Calculated properties

Crystal	Space group	System	Method	Result
NaInF4	R-3m	(11-20) surface, 3.9 Å film	LDA	EA 4.17 eV
antifluorite lithium sulfide (111) surface	-	13.2 Å film	PBEsol	EA 1.16 eV
NiO	R-3m	neutral O vacancy, 28-atom cell	PBEsol	net spin magnetic moment per cell 0.000 μ_B; maximum atom-resolved spin moment 1.263 μ_B
Al₃PAsSb (010) surface	Cm, No. 8	4.1 Å film	PBE	EA 3.55 eV